First-principles data

[SCAN0] Ba3Nb2O9Sr (space group No. 164): computed largest Eg near the Fermi energy = 5.534 eV, computed energy separation between the highest filled and lowest empty states = 5.534 eV
[LAK] Cd5MgS4Te2 (space group No. 156): computed largest Eg near the Fermi energy = 0.548 eV, computed energy separation between the highest filled and lowest empty states = 0.548 eV
[r2SCAN+rVV10] Al2Ca2O5 (space group No. 46), W at the Al position (4-fold site), site fraction 1/8 (remark: doubtful): computed largest Eg near the Fermi energy = 1.501 eV
[HSE06] Ac2FeN3 (space group No. 71): computed largest Eg near the Fermi energy = 0.867 eV, computed energy separation between the highest filled and lowest empty states = 0.867 eV, largest atomic spin magnetic moment = 2.822 Bohr magnetons
[HSE06] CaF6Pt (space group No. 148), Cd at the Ca position, site fraction 1/4: computed largest Eg near the Fermi energy = 4.286 eV, computed energy separation between the highest filled and lowest empty states = 4.286 eV
[r2SCAN] Ga3AlSe4 (space group P3m1), As substituting for Se (site 5 of 8), 1 in 24: computed largest Eg near the Fermi energy = 0.650 eV, computed energy separation between the highest filled and lowest empty states = 0.000 eV
[DD-PBE0] AgInMg2Te4 (space group No. 121): computed largest Eg near the Fermi energy = 2.073 eV, computed energy separation between the highest filled and lowest empty states = 2.073 eV
[r2SCAN+rVV10] O9Pb3SnTi2 (space group No. 25): computed largest Eg near the Fermi energy = 2.502 eV, computed energy separation between the highest filled and lowest empty states = 2.502 eV